CsZn₄SbO₇ (space group No. 186) was studied in r²SCAN, where its abs(CQ) for Sb equals 7.56 MHz and its maximum antimony nuclear quadrupole resonance (NQR) frequency equals 2.27 MHz.